Compound & Case & Theory & Remark & Result \\
\hline
dried amorphous SiO2 substrate with exposed, strained silicon sites and 1.4 × 10¹⁴ free OH groups per cm² & C atom (bonded to H and 2 C, and to Si of the surface) of intact adsorbed MgCp2, coverage = 0.69/nm2 & PBEsol ΔSCF on r2SCAN+rVV10 geometries & not checked against measurements; one small patch, and a learned potential made the glass; the surface is metastable, as it has a lower form; partly dissociated, with a bond stretched by over 18%; at best metastable, as a reacted form is lower & C 1s binding energy shift relative to C bonded to H, 2 C and Mg in gas-phase MgCp2 0.71 eV \\
hydroxylated monoclinic HfO2(001), with 7.6 bridging OH per nm², after adding 7.6 HF per nm² & one impact of a neutral 25 eV Ar atom, θi = 0°, b = 1.80 Å from H at +0.1 Å and 0.96 Å from F at −0.9 Å relative to the top, T_slab = 0 K & r2SCAN molecular dynamics & not checked against measurements; one trajectory, not a mean & exit angle of the H2O ejected from the front (from the normal) 41 degrees; angle between the outgoing direction of the reflected Ar and the surface normal 1 degrees; angle between the incoming and outgoing velocity vectors of the reflected argon 179 degrees \\